compound & symmetry & case & theory & surface energy [J m-2] \\
\hline
GeSc2Te4(1 0 0) & C2/m & outermost layer half a layer of Ge, subsurface Te & r²SCAN+rVV10 & 0.2 \\
PdSn & Pnma & (100) surface, ending in Sn over Pd & r2SCAN & 1.3 \\
AgF6ScZn(0001) & P-31c & outermost layer half a layer of Ag, subsurface 3 F & r2SCAN & 0.3 \\
GdNiP & P63/mmc & (10-10) surface, ending in 0.5 Gd (out of 2 Gd) over Ni (out of NiP), P (out of NiP), 1.5 Gd (out of 2 Gd) and NiP & r2SCAN & 1.9 \\
PrRe4Si2(0 0 1) & Cmmm & outermost layer half a layer of PrRe2, subsurface Re2Si2 & r2SCAN & 2.8 \\
CdCu2Se4Si(1 0 2) & I-42m & outermost layer Se, subsurface Cu2CdSiSe2 & r2SCAN & 0.4 \\
Ir2MgTa(1 0 1) & I4/mmm & outermost layer half a layer of Mg, subsurface Ir & r2SCAN & 2.5 \\
orthorhombic barium disilicide(1 0 0) & - & outermost layer Ba, subsurface Si, Ba and 3 Si & r2SCAN & 0.6 \\
Mg2PdY(1 0 0) & Cmcm & outermost layer Mg2PdY, subsurface Mg2PdY & r2SCAN & 1.1 \\
CaLa2O4(0 0 1) & Pnma & outermost layer O, subsurface O and Ca & r2SCAN & 0.6 \\
rubidium hexafluorozirconate(10-10) & P-3m1 & outermost layer RbF, subsurface 2 F & r2SCAN & 0.2 \\
Ru2PdGa3 & Cmmm & (001) surface, ending in half a plane of Ga over Ru2Pd & r2SCAN & 2.1 \\
Al8Si(1 0 0) & I4/mmm & outermost layer half a layer of Al2Si, subsurface 3 Al & r2SCAN & 1.0 \\
B2 NiGa & Pm-3m & (100) surface, ending in half a plane of Ni over Ga & r2SCAN & 1.9 \\
CaCuLaSSe2(1 3 0) & Cmcm & outermost layer Cu, subsurface CaS & r2SCAN & 0.5 \\
NiO6ScSr3(1 1 -1) & C2/c & outermost layer 2 Sr, subsurface O & r²SCAN+U & 1.1 \\